Calculated properties

Q: What does GGA-PBEsol give for Rb6Ag3Cr3SeCl17 (P1)?
A: The largest on-site spin moment is 2.775 μ_B.